Simulation summary

Crystal & Symmetry & System & Theory & Remark & Result \\
\hline
CdMg$_4$Se$_5$ & I$\bar{4}$, #82 & temperature: 600, bands: hse06, carriers: electrons, doping: 19 & AMSET without the carriers' screening of phonons (r²SCAN's bands fitted to HSE06's, with spin-orbit coupling) & - & Seebeck coefficient calculated with AMSET at 600 K and an electron concentration of 10¹⁹ cm⁻³ -194 μV K⁻¹; maximum n-type power factor at 600 K (AMSET) 3.1 μW/(cm K²); maximum n-type power factor along the best axis at 600 K (AMSET) 3.1 μW/(cm K²); AMSET n-type PF_best/PF_worst at 600 K and the optimal doping for the best axis 1.0; zT_max (n-type, 600 K, assumed κ$_{lat}$) 0.16 \\
Ta$_2$Cr$_2$O$_{11}$ & P2$_1$/m, #11 & - & r²SCAN+U & - & net magnetization 0.0 μB/atom \\
Ag2InGaS4 & I-4 & - & DFT-HSE06 & - & volume 23 Å3/atom \\
Be$_4$Te$_3$Se(102) surface & I$\bar{4}$2m, #121 & - & r²SCAN+rVV10 & - & surface energy σ 0.6 J m-2 \\
Pd$_2$KSe$_3$ & R$\bar{3}$m, #166 & - & DFT-r2SCAN & - & rigidity modulus 13 GPa; modulus of elasticity 33 GPa \\
PbPrNa(21$\bar{3}$0) surface & P6$_3$/mmc, #194 & - & DFT-r2SCAN & - & surface energy σ 0.7 J m-2 \\
Zr$_3$SiO$_8$ & I$\bar{4}$2m, #121 & - & DFT-HSE06 & - & volume 11 Å3/atom \\
WVZr & Imma, #74 & - & DFT-r2SCAN & the magnetic order is undecided & max. atomic moment 0.39 μ_B; J$_s$ 0.00 T; modulus of the electron spin polarization P(E$_F$) 0.00 %; ferromagnetic stabilization energy relative to the lowest competing magnetic order -2 meV per magnetic atom \\
Pt$_3$CaGe & P4mm, #99 & - & r²SCAN+rVV10, from the Fermi surface & - & ⟨ω$_p$⟩ 4.54 eV \\
Ga$_4$GeS$_4$ & Pa$\bar{3}$, #205 & - & DFT-HSE06 & - & calculated bandgap 3.0 eV \\
GeSiO4 & P3121 & temperature: 300 & DFT-r2SCAN & - & lattice contribution to the thermal conductivity at 300 K, maximized over direction (Boltzmann equation, r2SCAN functional) 9.23 W/(m K); κ$_L$ (avg., isotopically pure, 300 K, r2SCAN-BTE) 6.31 W/(m K); four-phonon contribution to the total scattering rate of heat-carrying phonons at 300 K (BTE, r2SCAN) 22.9 %; phonon MFP at 50% of cumulative κ$_L$ at 300 K from the Boltzmann transport equation with r2SCAN 39.5 nm; κ$_{lat}$ along the a axis at 300 K from the phonon Boltzmann equation in r2SCAN 4.78 W/(m K); lattice thermal cond. κ$_{latt}$ ∥ b (T = 300 K, r2SCAN, Boltzmann eq.) 4.78 W/(m K) \\
ScB$_3$O$_6$ & C2, #5 & - & phonons at Γ and the response to a field (r²SCAN+rVV10) & - & total (electronic + ionic) dielectric constant passed to AMSET 6.9; effective POP energy 71 meV \\
Au$_2$Ca & Imma, #74 & - & the bands' velocities (r²SCAN, with PBEsol's spin-orbit correction) & - & unscreened free-carrier plasma energy (r2SCAN meta-GGA, any SOC correction included) 5.17 eV \\
Y$_2$SeS$_2$ & Immm, #71 & - & strained cells' stresses (r²SCAN+rVV10) & - & longitudinal modulus M passed to AMSET 94 GPa \\
CdMg$_3$S$_4$(01$\bar{1}$8) surface & R$\bar{3}$m, #166 & - & DFT-r2SCAN & - & surface energy σ 0.5 J m-2 \\
Ga$_2$Au$_3$Y & Pnma, #62 & - & r²SCAN, with independent particles & - & extinction coefficient k of the film at 365 nm 3.01; optical constant n of the film at a wavelength of 365 nm 2.11 \\
NdNiSi2 & Cmcm & (001) surface, no spin & DFT-r2SCAN & - & vacuum work function 3.9 eV \\
NiSi$_3$P$_4$ & I$\bar{4}$2m, #121 & - & DFT-r2SCAN & - & lattice contribution to the thermal conductivity at 300 K, maximized over direction (Boltzmann equation, r2SCAN functional) 48.62 W/(m K) \\
InMg$_2$SbN$_4$ & Pc, #7 & - & DFT-r2SCAN & - & formation energy from the elements -0.4 eV per atom \\
Y3AlO & Pm-3m & - & r²SCAN, harmonic & - & r2SCAN wavenumber of the lowest Γ-point optical phonon (negative when imaginary) 152 cm^-1; largest vibrational wavenumber at the Brillouin-zone centre (r2SCAN, LO shift omitted) 417 cm^-1; lowest cell-doubling phonon frequency (r2SCAN, negative if imaginary) 34 cm^-1; largest imaginary phonon frequency (r2SCAN, given as negative, 0 if none) 0 cm^-1; highest frequency in the r²SCAN phonon dispersion 417 cm^-1; r²SCAN mean phonon frequency 199 cm^-1 \\
Al2CS & P-3m1 & - & BSE on r²SCAN & - & X-ray linear dichroism (XLD) at the carbon K edge 1.20 Mb; energy of the first C K-edge peak below the conduction band minimum (BSE) -1.3 eV \\
NdNa$_3$Br$_6$(0001) surface & R$\bar{3}$, #148 & - & r²SCAN+rVV10 & 4f levels left out & valence band maximum below the vacuum level 6.4 eV \\
Al$_3$Ca$_3$N$_5$ & P$\bar{1}$, #2 & - & HSE06, on the structure from r²SCAN & - & electronic contribution to the relative permittivity at the HSE06 level 4.57 \\
monoclinic strontium metaniobate & - & - & DD-r²SCANH with spin-orbit coupling & - & offset of the lowest direct gap above the band gap computed with DD-r²SCANH 0.00 eV \\